DFT results

- Pd5Zn (P-62m, #189), neutral Pd-site vacancy (next to 9 Pd and 3 Zn), 36-atom host supercell: r²SCAN DOS within ~0.4 eV of EF 1.163 states/eV per atom
- Y5Au2Sb (I4/mcm), Li substituting for Au, 1 in 8: HSE06 DOS within ~0.4 eV of EF 0.626 states/eV per atom
- BaAuCu (P-6m2, #187), Ni dopant on an Au site, 1 in every 8 substituted: HSE06 (remark: doubtful) DOS within ~0.4 eV of EF 0.317 states/eV per atom
- CoNi3Cu2Al6 (Amm2, #38), Si dopant on an Al site (next to 6 Al, 2 Cu and 6 Ni), 1 in every 12 substituted: SOGGA DOS within ~0.4 eV of EF 0.375 states/eV per atom
- Co4InSe8 (F-43m): r²SCAN DOS within ~0.4 eV of EF 0.547 states/eV per atom
- Ta4BiS7 (R-3m, #166), pair in the far arrangement: optB88-vdW DOS within ~0.4 eV of EF 0.511 states/eV per atom
- TaW4N5 (Cm), neutral O interstitial, 30-atom cell: BLYP DOS within ~0.4 eV of EF 0.387 states/eV per atom
- Sc4Ag2InAl (R-3m, #166), neutral In on the Ag site, 32-atom host supercell: r²SCAN DOS within ~0.4 eV of EF 0.716 states/eV per atom
- Ge2SbSe3 (P2_1/m, #11): rVV10 DOS within ~0.4 eV of EF 0.234 states/eV per atom, Hill-averaged shear modulus GH 10.69 GPa, Young's modulus (Voigt–Reuss–Hill average) 27.87 GPa, polycrystalline Poisson's ratio ν (Hill average) 0.303
- ZrFe6P4 (P-6m2, #187), neutral P-site vacancy (6-fold site), 33-atom host supercell: LDA DOS within ~0.4 eV of EF 0.938 states/eV per atom, spin polarization P close to the Fermi level -8.46 %, net magnetic moment of the simulation cell (spin only) 3.006 μB, max. atomic spin moment ms 0.991 μB
- YGa6 (P4/nbm, #125), neutral Ga-site vacancy (3-fold site), 28-atom host supercell: HSE06 DOS within ~0.4 eV of EF 0.226 states/eV per atom
- Hf2Ta3Nb2C7 (I4mm, #107), B dopant on a C site (site 6 of 7), 14.3% B-doped: HISS DOS within ~0.4 eV of EF 0.224 states/eV per atom
- Ba4Se2IBr (P2/m, #10), S dopant on a Se site (site 2 of 2), 1 in every 8 substituted: r²SCAN+D3(BJ)-ATM DOS within ~0.4 eV of EF 0.430 states/eV per atom
- IrAl2O6 (P4_2/mnm, #136), Zn dopant on an Al site, 1 in every 8 substituted: PBEsol DOS within ~0.4 eV of EF 0.453 states/eV per atom
- MgTi2Rh3 (P4/mmm): r²SCAN DOS within ~0.4 eV of EF 0.737 states/eV per atom
- SrPdTe (P-6m2), neutral Sr vacancy (site 1 of 2), 36-atom cell: optB88-vdW DOS within ~0.4 eV of EF 0.175 states/eV per atom